Calculated properties

At the rVV10 level, ScBaPI₂ in P6̄m2, no. 187 (at 6 GPa) shows a harmonic average of the effective mass of holes over crystal directions of 0.141 mₑ. At the r2SCAN level, TiSi₂O₆ in C2, no. 5 shows a harmonic average of the effective mass of holes over crystal directions of 2.707 mₑ.